{"compound": "InGaZnO4", "space_group": "P2/m", "system": "Zn-Al pair (Zn_Ga–Al_Ga), Ga and Zn ordered in rows, charge -1", "method": "r²SCAN", "Bader effective charge of an individual O atom at a distance of 1.2 Å from the defect center [e]": -1.38, "Bader effective charge of an individual O atom at a distance of 1.4 Å from the defect center [e]": -1.45, "Bader effective charge of an individual Zn atom at a distance of 1.5 Å from the defect center [e]": 1.32, "q_Bader(O) at 2.7 Å from the defect centre (mean of 2 atoms, lower-valued of 2 distinct sets there) [e]": -1.43, "mean net Bader charge of 2 oxygen atoms located 2.7 Å from the center of the defect (algebraically higher of 2 site types there) [e]": -1.30, "average Bader charge of 4 Zn atoms 2.8 Å from the defect center [e]": 1.33}
{"compound": "two-atom system of uncharged Xe and Pt in free space", "system": "lowest electronic state found, spin-unrestricted", "method": "scalar-relativistic r2SCAN", "twice the total spin projection (2S_z) at 1.6 Å": 0.00, "twice the total spin projection (2S_z) at 1.8 Å": 0.00, "twice the total spin projection (2S_z) at 2 Å": 0.00, "twice the total spin projection (2S_z) at 2.2 Å": 0.00, "twice the total spin projection (2S_z) at 2.4 Å": 0.00}
{"compound": "(-111)-oriented monoclinic HfO2 after surface hydroxylation (2.3 × 10¹⁴ terminal and 2.3 × 10¹⁴ bridging OH groups/cm²)", "system": "Si atom (in C3H9Si; bonded to 3 C, and to O of the surface) of the adsorbed product of the step O-H* + SiMe3Cl → O-SiMe3* + HCl, coverage 0.76 per nm²", "method": "r2SCAN ΔSCF on r2SCAN+rVV10 geometries", "remark": "not checked against measurements; the product may have lower forms", "Si 2p3/2 photoelectron line shift in binding energy, with Si coordinated to 3 C and one Cl in TMCS vapor set to zero [eV]": -1.52, "initial-state part of the Si 2p3/2 shift (relative to Si bonded to 3 C and Cl in gaseous SiMe3Cl) [eV]": -0.56, "final-state (screening) part of the Si 2p3/2 shift (relative to Si bonded to 3 C and Cl in gaseous SiMe3Cl) [eV]": -0.96}
{"compound": "Pt2Al3", "space_group": "P-3m1", "method": "PBEsol", "remark": "not checked against measurements", "A_FS (sum of spin-up and spin-down) [Å⁻²]": 17.9, "⟨v_F⟩ [×10⁵ m/s]": 10.3, "DOS at E_F [states/(eV atom)]": 0.175}
{"compound": "α-cristobalite SiO2(101) surface with 4.9 single silanols/nm²", "system": "etch step (*O)2(*S)SiF + HF(g) + H2O(g) → (*O)2SiF2 + *SH + H2O(g) (HF breaking the Si-S back bond, with H2O as the proton's relay; S in place of one of the site's O neighbours), 1.63 nm² cell", "method": "rev-vdW-DF2//r2SCAN+rVV10", "remark": "not checked against measurements", "co-adsorption energy of the two reactant molecules (negative if bound) [eV]": -1.25, "reaction energy from separated reactants to separated products [eV]": 0.10, "ΔE_rxn (separated reactants → separated products, best site found) [eV]": 0.02, "E(adsorbed products) − E(separated reactants) [eV]": -0.33, "desorption energy of the gas-phase product [eV]": 0.43}
{"compound": "amorphous indium gallium zinc oxide with an atomic ratio of In:Ga:Zn = 2:1:1", "system": "O atom (bonded to 2 In and 2 Zn; 2.83 Å from the defect) at interstitial H (charge -1; as a hydroxyl; nearest metals Ga at 2.3 Å, Zn at 2.5 Å, In at 2.7 Å, In at 2.8 Å and Zn at 2.8 Å)", "method": "LAK on r2SCAN geometries", "remark": "such values missed their lab check; a learned potential made the glass; it may ionize in a larger cell; metals trap two of the electrons, and in HSE06 such forms are almost never as stable as charge +1; includes a lasting rearrangement of the glass", "¹⁷O quadrupolar coupling constant C_Q [MHz]": -2.15}
{"compound": "CH3CH(CH3)C(CH3)CH3* dissociation to CH3C(CH3)C(CH3)CH3* + H* at the (10-15) surface of ruthenium", "method": "r2SCAN+rVV10//rev-vdW-DF2", "remark": "the same calculation in rev-vdW-DF2 missed its lab check", "forward barrier E_a,fwd, referenced to the adsorbed reactant [eV]": 0.04}
{"compound": "diamond cubic Si", "space_group": "Fd-3m", "system": "interstitial Tc, charge 0, spin 1/2, about D2d symmetry, nucleus: Si with 4 Si at 2.33 to 2.39 Å and 1 Tc at 2.45 Å, 2.45 Å from the atom with the most spin, mean of 4 alike", "method": "r2SCAN on HSE06 geometries", "remark": "sensitive to the k-mesh", "integrated spin magnetization in the atom's Voronoi volume [electrons]": 0.075}